{"compound": "hydroxylated monoclinic ZrO2(-111) with 4.5 bridging OH nm⁻²", "system": "MoO2Cl2 adsorbed on a full inhibitor layer of butanethiol (bound by BuSH + OH* → C4H9S* + H2O; 3.0 per nm²), 1.33 nm² surface unit cell", "method": "optB88-vdW//r2SCAN+rVV10", "remark": "not checked against measurements", "molecular ΔE_ads (negative for binding) [eV]": -2.03}
{"compound": "amorphous TiO2 (4.1 OH per nm²) after chemisorption of Mo(PhEt)2 as O-Mo(PhEt)(PhEt·H)* at O-H* sites, with no ligand released", "system": "reaction Mo(PhEt)(PhEt·H)* + H2 → MoH(PhEt)* + PhEt·H2, 1.46 nm² surface unit cell, gas-phase pressure of 10 Pa", "method": "transition-state theory on rev-vdW-DF2//r2SCAN+rVV10", "remark": "not checked against measurements; a lower path may exist; one patch of a glass that a learned potential made; other bonds change too; the precursor's own reaction is doubtful", "log10(net TOF / s⁻¹) at 150 °C, without competing reactions": -7.8, "log10(net TOF / s⁻¹) at 250 °C, without competing reactions": -4.9, "log10(net TOF / s⁻¹) at 350 °C, without competing reactions": -3.3, "log10(net TOF / s⁻¹) at 450 °C, without competing reactions": -2.4}